Calculated properties

Within r2SCAN meta-GGA, Co4ZnAl5 (space group P4/mmm) is found to have an ε<sub>2</sub>^inter(0.5 eV) of 54, an ε<sub>2</sub>^inter(0.75 eV) of 47, an ε<sub>2</sub>^inter(1 eV) of 33, an ε<sub>2</sub>^inter(1.25 eV) of 31, an ε<sub>2</sub>^inter(1.5 eV) of 25 and an ε<sub>2</sub>^inter(2 eV) of 18.